B2GP-PLYP-D3(BJ)//ωB97X-D3(BJ) gives the gas-phase dissociation SbEtCl2 → SbEtCl + Cl (remark: not checked against measurements) a D_0 of 3.44 eV.